Calculated properties

We ran PBEsol+U on LaYCu2O4 [P2/m] and found that its CBM effective mass is 0.68 m_e.

When zinc oxide (ZnO) (at p = 6 GPa) is calculated with GLLB-SC, the CBM effective mass is 0.24 m_e. When ZnO (P63mc) at ambient pressure is measured, the electron mass is 0.27 m_e (mean value).

We ran r²SCAN+rVV10 on Nowotny–Juza AsLiZn and found that its CBM effective mass is 0.09 m_e.

When GeS2-II is calculated with DFT (PBEsol), the CBM effective mass is 0.85 m_e.